DFT results

Arsenic at the gold position (AsAu) (4-fold site) in Ni3Au3Te8 in R-3m, rhombohedral (site fraction 1/6) was studied in r²SCAN, where its substitution energy equals 0.73 eV.
Tungsten at the tantalum position (WTa) in Ta2GaC MAX phase (site fraction 1/16) was studied in mBEEF (remark: doubtful: it includes the strain energy of another functional's geometry), where its substitution energy equals 1.24 eV.
Lead at the antimony position (PbSb) in InSbTe2 in P4/mmm, tetragonal (site fraction 1/8) was studied in MACE-MPA-0 (machine-learned potential), where its substitution energy equals -0.70 eV.
Within r²SCAN, lead at the gallium position (PbGa) in NiGa2O4 (nickel gallate) in I4_1/amd, tetragonal (site fraction 1/8) (remark: doubtful: it includes the strain energy of another functional's geometry) is found to have a substitution energy of 2.52 eV.